According to B3PW91, cubic NaAgSe [F-43m] has a theoretical E_g of 1.40 eV.
At the r²SCAN level, tetragonal ordered AuIn0.5Al0.5Te2 [I-4] shows a theoretical E_g of 0.17 eV.
According to r²SCAN+rVV10+SOC, tetragonal Mg2AgGaS4 [I-42m] has a theoretical E_g of 2.60 eV.
At the HSE06 level, orthorhombic CsHO [Cmc2_1] shows a theoretical E_g of 5.43 eV.